Calculated properties

* black orthorhombic CsPbI₃, uniaxial strain ε = -1.6% along [100]: HSE longest Cs–neighbour distance in the first coordination sphere 4.342 angstrom
* Cs₂SnBrCl₃I₂ (Fmm2), (100) in-plane biaxial strain of +2%: r²SCAN longest Cs–neighbour distance in the first coordination sphere 4.111 angstrom, εzz (z normal to the (100) plane) -2.676 %
* Cs2Pd2PtSe4 (Fmmm), +0.75% biaxial strain in the (010) plane: r²SCAN longest Cs–neighbour distance in the first coordination sphere 4.386 angstrom, εzz (z normal to the (010) plane) -0.509 %
* CsKSb₂SSe₃ (P1), (001) in-plane biaxial strain of -2.25%: r²SCAN longest Cs–neighbour distance in the first coordination sphere 3.740 angstrom, εzz (z normal to the (001) plane) 1.063 %
* Cs₂PtCl₂Br₂ (Pmm2), (001) in-plane biaxial strain of -1%: r²SCAN longest Cs–neighbour distance in the first coordination sphere 3.698 angstrom, εzz (z normal to the (001) plane) 0.724 %
* Cs2CdS2 (Ibam), +0.8% biaxial strain in the (010) plane: r²SCAN longest Cs–neighbour distance in the first coordination sphere 4.181 angstrom, εzz (z normal to the (010) plane) -0.581 %
* Cs₂MoO₂S₂ (C2/c), (001) in-plane biaxial strain of -3.6%: r²SCAN longest Cs–neighbour distance in the first coordination sphere 3.077 angstrom, εzz (z normal to the (001) plane) 3.106 %
* orthorhombic CsPbBr₃ (Pnma), uniaxial strain ε = +1.6% along [010]: r²SCAN longest Cs–neighbour distance in the first coordination sphere 3.892 angstrom, mean lateral strain ε_lat -0.571 %
* CsBeBrCl2 (Cc), +2.4% uniaxial strain along [100]: r²SCAN longest Cs–neighbour distance in the first coordination sphere 3.690 angstrom, mean lateral strain ε_lat -0.229 %
* CsBiN (C2/m), -1% biaxial strain in the (010) plane: r²SCAN longest Cs–neighbour distance in the first coordination sphere 3.255 angstrom, εzz (z normal to the (010) plane) 0.809 %
* CsH₂N (Cm), (100) in-plane biaxial strain of -1%: r²SCAN longest Cs–neighbour distance in the first coordination sphere 3.533 angstrom, εzz (z normal to the (100) plane) 1.209 %
* Cs₂Al₂P₂S (C2/m), (001) in-plane biaxial strain of +2%: HSE longest Cs–neighbour distance in the first coordination sphere 3.381 angstrom, εzz (z normal to the (001) plane) -1.306 %
* CsRbAu₂O₄ (Amm2): HSE longest Cs–neighbour distance in the first coordination sphere 3.144 angstrom
* Cs₄Cu₃Ag (Pmm2), (001) in-plane biaxial strain of +2%: r²SCAN longest Cs–neighbour distance in the first coordination sphere 3.964 angstrom, εzz (z normal to the (001) plane) -2.593 %
* CsKAgSb (P2₁/m), (001) in-plane biaxial strain of -2.4%: HSE longest Cs–neighbour distance in the first coordination sphere 4.176 angstrom, εzz (z normal to the (001) plane) 3.153 %
* Cs₂AuCl (Cmcm), (001) in-plane biaxial strain of +2.4%: HSE longest Cs–neighbour distance in the first coordination sphere 3.722 angstrom, εzz (z normal to the (001) plane) -1.936 %